Simulation summary

When the reaction Mo(CH2CHCH2)Cp(CO)2* → Mo(cyclo[CCHCHCHCH])(CH2CHCH2)(CO)2* + H* on Mo(321) precovered with 10.8 O per nm² (A = 1.67 nm²) is calculated with harmonic transition-state theory on RPBE//rev-vdW-DF2 (remark: the barrier may be far too high, as the path may not begin at the reactant's lowest pose; any barrier to entering the layer is left out; may be too fast, as any rise to the separated fragments isn't counted), the log10 of the reaction probability per collision from the gas (300 °C, if the layer doesn't block it) is -31.4.